Simulation summary

Calculations on Hf(NMe2)4 adsorbed on bare Ir(111) (coverage 0.98 per nm², intact) with rev-vdW-DF2 yield a min. d(Hf–Ir), adsorbate Hf to surface Ir of 2.87 Å. With rev-vdW-DF2, we obtain for SiH₄ adsorbed on the bare (110) facet of W (non-dissociative adsorption, θ = 0.88 nm⁻²) (remark: partly dissociated, with a bond stretched by over 18%; at best metastable, as a reacted form is lower in r2SCAN+rVV10) a min. d(Si–W), adsorbate Si to surface W of 2.52 Å. With r2SCAN, we obtain for an O atom (bonded to 2 In and 1 Zn; 3.19 Å from the defect) at interstitial H (charge -1; as H on metal; nearest metals Ga at 1.5 Å, Zn at 2.7 Å, Ga at 2.8 Å, Ga at 3.0 Å and In at 3.0 Å) in low-density a-InGaZnO₄ model with ρ = 5.24 g·cm⁻³ (remark: not checked against measurements; a learned potential made the glass; usually not the lowest form at this charge; without the cell's charged background, about 0.2 eV higher per unit of positive charge; with the core hole its sign may differ) a ΔEB(O 1s, initial state) with respect to the pristine-film O average of -0.63 eV and an O 1s binding energy shift in the initial-state approximation, relative to the same atom without the defect of -0.16 eV. Calculations on the (Fᵢ–F_O) defect complex in m-hafnium dioxide (charge -1, spin 1/2, on the O site with 3 Hf at a mean 2.08 Å, about C1 symmetry, nucleus: O with 4 Hf at 2.12 to 2.30 Å, 2.12 Å from the atom with the most spin) with r²SCAN on HSE06 geometries yield a CQ(¹⁷O) of 0.33 MHz and a spin density integrated over the atom's Voronoi cell of 0.074 electrons.